Task: estimate the HSE06@PBE result for chalcopyrite NaPN$_2$ [I$\bar{4}$2d].
Answer: computed smallest direct gap 6.306 eV